1. Bi adatom on free-standing monolayer h-BN: rev-vdW-DF2 (remark: such values missed their lab check) ε(+1/0) − Ev 0.09 eV, CTL (+1/0) w.r.t. vacuum -5.88 eV, ε(0/−1) − Ev 3.96 eV, CTL (0/-1) w.r.t. vacuum -2.01 eV
2. pristine Mo(110), bis(cyclopentadienyl)dihydridomolybdenum adsorbed on a full inhibitor layer of acetic acid (bound by AcOH → C2H3O* + O* + ½ H2; 3.9 per nm²), 1.54 nm² cell: r2SCAN+rVV10 (remark: not checked against measurements) molecular adsorption energy (negative if bound) -0.13 eV
3. Mg-Ti co-doped wurtzite AlN with 8.33% Mg and 8.33% Ti on the cation sites, (0001) film at -1% biaxial strain, one quasi-random Al40Mg4Ti4N48 cell: r2SCAN+rVV10 (remark: this method missed its lab check) ε∞ perpendicular to c 4.56, ε∞,∥ 4.89
4. H-covered GaN(0001), strained by −3.0% in its plane, reaction H* + H* → H2(g) (recombinative desorption) at two neighbouring top atoms (Ga-H and Ga-H), H on three top atoms in four, 0.99 nm² cell: transition-state theory on rev-vdW-DF2//r2SCAN+rVV10 (remark: r2SCAN+rVV10 missed its lab check on barriers) common logarithm of the reaction rate constant over the barrier (s⁻¹) at T = 700 °C 1.7, common logarithm of the reaction rate constant over the barrier (s⁻¹) at T = 900 °C 3.9, common logarithm of the reaction rate constant over the barrier (s⁻¹) at T = 1100 °C 5.4
5. additional molybdenum atom in the amorphous HfAl2O5 matrix, charge +1, mean over cells' lowest sites: r2SCAN meta-GGA (remark: this method missed its lab check; a learned potential made the glass; charge or spin leaves the guest in some cells) nearest-neighbor distance of Mo 2.12 angstrom
6. clean GaN(0001)-2×2 with Ga adatoms, strained by +3.0% in its plane, neutral Al atom on Ga's site, 1.11 nm² cell: r2SCAN+rVV10 (remark: this method missed its lab check) segregation energy from the fifth atomic layer to an adatom's place (negative if favourable) 2.09 eV, segregation energy from the fifth atomic layer to the top atomic layer (a site that bears an adatom) (negative if favourable) 0.61 eV, segregation energy from the fifth atomic layer to the top atomic layer (a threefold site) (negative if favourable) 0.33 eV, E_seg (atomic layer 5 → 3, negative if favorable) -0.10 eV
7. rutile germanium dioxide (P4_2/mnm, No. 136), Br on the O site (BrO): DD-RSH-CAM + a hydrogenic model with r2SCAN's band mass (remark: the host's gap may be too wide; this method missed its lab check) ε(+1/0) − Ev 5.21 eV, Ec − ε(+1/0) 0.02 eV
8. gas-phase dissociative ionization e⁻ + GaMe2(nBu) → GaMe2⁺ + nBu + 2 e⁻: B2GP-PLYP-D3(BJ)//ωB97X-D3(BJ) (remark: not checked against measurements) thermochemical reaction threshold ΔE(0 K) 8.92 eV
9. GaAs(110) clean surface, reaction AsH3(g) → AsH2* + H* (dissociative adsorption; AsH2 goes to the Ga atom and H to the As atom) at two bonded surface atoms (bare Ga and bare As), 1.35 nm² cell: HSE06-D3(BJ)//r2SCAN+rVV10 (remark: not checked against measurements) reactant adsorption energy (negative if bound) -0.84 eV, reaction energy with the separated reactants as the zero of energy, to the product -0.91 eV
10. O vacancy with added 2 F near the interface of Si4O5N2 on Si(001), 0.3 Å into the amorphous Si4O5N2 from interface 1: HISS (remark: one site in one model; shallow levels aren't counted) Fermi-level-independent charge state within the band gap of Si 0.00 e
11. 4H-silicon carbide (P6_3mc, No. 186), defect pair of interstitial H and vanadium on the Si site, 4H polytype, charge +2, C3v symmetry, local vibrational mode: the only one found about its light atoms, mainly a stretch of C-H: PBEsol at r2SCAN's lattice (remark: further local modes may be missing) harmonic frequency 3035 1/cm
12. the aqueous cleavage of the B-O bond of B(OH)F-OSi(OH)3 (a cluster model of borosilicate glass) by HF2⁻, 3 further explicit waters, etchant at 1 mol/L, associative path: LC-ωPBE-D3(BJ)/SMD//B3LYP-D4 (remark: this method missed its lab check) ΔG of the reactant complex vs. separated reactants (25 °C) 11.1 kJ mol⁻¹, Gibbs free energy of the first transition state (B-F bond formation) relative to the separated reactants at 25 °C 31.2 kJ mol⁻¹, free energy of the adduct intermediate relative to the isolated reactants at 25 °C -23.3 kJ mol⁻¹, ΔG(TS2, B–O cleavage + 2 H transfers) vs. separated reactants at 25 °C 40.9 kJ mol⁻¹, Gibbs energy ΔG of the post-reactive complex relative to the reactants at infinite separation (25 °C) -39.6 kJ mol⁻¹